Calculated properties

tetragonal Mn$_4$Fe$_2$Sb$_3$ in P$\bar{4}$m2 by r²SCAN -> DOS at the Fermi level 0.27 per eV per atom
tetragonal LaMg$_4$In$_{15}$ in P4/mmm by r²SCAN -> DOS at the Fermi level 0.41 per eV per atom